Computed values

N2ScY [C2/m, No. 12], (010) surface plane, t_film = 5.0 Å
functional: PBEsol
specific surface energy: 2.73 J/m^2

Cl6LiRbTe [P312, No. 149], (11-20) surface plane, t_film = 6.6 Å
functional: r²SCAN+SOC
remark: doubtful: it includes the strain energy of another functional's geometry
specific surface energy: 0.21 J/m^2

InLaPdPt [P-6m2, No. 187], (11-20) surface plane, t_film = 6.9 Å
functional: r2SCAN
specific surface energy: 1.11 J/m^2

Ge4S2Se3Sn [R3m, No. 160], (11-20) surface plane, t_film = 5.9 Å
functional: PBEsol
specific surface energy: 0.42 J/m^2